Simulation summary

When the aqueous cleavage of the Si-N bond of Si(NH2)3-NHSiH3 (a cluster model of silicon nitride) by acetic acid (3 further explicit waters, etchant at 1 mol/L, associative path) is calculated with ωB97M-V/C-PCM//B3LYP-D4 (remark: this method missed its lab check; the change with temperature is unreliable; probably overstates the barrier, as another protonated group would leave first; ωB97M-V's Si-N barriers are far below those from measured etch rates), the log10 of the Eyring rate per bond in s⁻¹ (80 °C, 1 mol/L of etchant) is -1.7.

When single Cu atom on free-standing monolayer 1H-MoSe2 with a single Mo vacancy (as-landed position, N_sheet = 80 with PBC) is calculated with HSE06+rVV10 on r²SCAN+rVV10 geometries (remark: the spin state depends on the k-mesh), the highest filled level relative to the vacuum (on the atom's side) is -5.45 eV and the lowest empty level relative to the vacuum (on the atom's side) is -4.88 eV.

When the reaction GaI* + F* + SiI4(g) → GaI2* + SiFI3(g) at a top Ga atom (originally bonded to 3 F and 2 O) on fluorinated (010)-oriented beta-phase Ga2O3, fluorine areal density 11.6×10¹⁴ cm⁻² (1.37 nm² supercell) is calculated with ωB97M-V//r²SCAN+rVV10 (remark: not checked against measurements; a state may be metastable; the surface is metastable, as it has a lower form), the reaction energy of the ligand's uptake is -0.18 eV.

We ran ωB97M-V//ωB97X-D3(BJ) on gaseous Nb(O)H2 (name: dihydridooxoniobium) (remark: a ground state's spin is unsure) and found that its change in the cation's energy on relaxing from the neutral's geometry (the cation is rearranged) is -0.64 eV.

We ran r²SCAN+rVV10 on a 5-atom Mo cluster on hydroxylated α-Al2O3(0001), with 15.3 bridging OH per nm² (remark: this method missed its lab check; reactions weren't searched for, so a lower one may exist) and found that its energy of a form that breaks surface bonds, relative to the lowest intact form is -1.44 eV.

When the gas-phase dissociative electron attachment e⁻ + CrO2H(OiPr) → Cr(O)H(OiPr)⁻ + O is calculated with PBE0-D3(BJ)//ωB97X-D3(BJ) (remark: not checked against measurements; the double hybrid and the other functionals disagree), the thermochemical threshold energy at 0 K is 2.76 eV.

When orthorhombic NiSi (nickel monosilicide) (space group No. 62) (MnP structure with b < a < c, under uniaxial tensile stress in the [100] direction) is calculated with r²SCAN (remark: past the peak, where the crystal may have given way), the volume change (at 4.4% tensile strain) is 0.8 %.

When an In atom (bonded to 5 O at 2.04 to 2.22 Å) in InGaZnO4 (amorphous, low density, 4.75 g/cm³) (defect-free, melt-quenched sample 5) is calculated with HSE06 on r²SCAN geometries (remark: such values missed their lab check, which had only other elements; a learned potential made the glass), the quadrupole coupling C_Q of ¹¹⁵In is 150 MHz.

When the Ge(SiH3)2(OH)-GeH3/OH⁻ etch reaction (SiGe cluster model, Ge-Ge bond breaking, aqueous) (with 3 extra explicit water molecules and 1 M etchant, via an associative route) is calculated with ωB97M-V/SMD//B3LYP-D4 (remark: this method missed its lab check; the change with temperature is unreliable; ωB97M-V's barriers for Ge and SiGe are far above those from measured etch rates), the Gibbs energy barrier at 80 °C (largest rise from the reactants or any minimum reached first) is 102.0 kJ/mol and the log10 of the Eyring rate per bond in s⁻¹ (80 °C, 1 mol/L of etchant) is -2.2.

When an oxygen–arsenic defect pair (O_i–As_Si) in 4H-silicon carbide (polytype 4H, defect charge +1, positions: Si (4-fold C coordination, 1.88-1.89 Å) and C (4-fold Si coordination, 1.88-1.90 Å)) is calculated with r²SCAN, the Bader charge of C (one atom 1.0 Å from the defect's centre) is -1.00 e, the Bader charge of C (one atom 2.3 Å from the defect's centre) is -2.22 e, the Bader charge of Si (one atom 2.3 Å from the defect's centre) is 2.79 e, the Bader charge of Si (one atom 2.5 Å from the defect's centre) is 2.85 e, the Bader charge of C (one atom 2.6 Å from the defect's centre) is -2.24 e and the Bader charge of Si (one atom 2.6 Å from the defect's centre) is 2.76 e.

When Al on Mo's site in 2H-MoSe2 (space group P63/mmc) is calculated with r²SCAN+rVV10 with HSE06 band edges (remark: this method missed its lab check), the highest stable charge is 0.00 e.

We ran ωB97M-V//ωB97X-D3(BJ) on gaseous Se(CF3)Cl (name: chloro(trifluoromethyl)selenium) (remark: not checked against measurements) and found that its vertical ionization energy is 9.86 eV, its adiabatic ionization energy is 9.63 eV, its vertical electron affinity is 0.59 eV, its adiabatic electron affinity is 2.07 eV and its anion vertical detachment energy is 3.52 eV.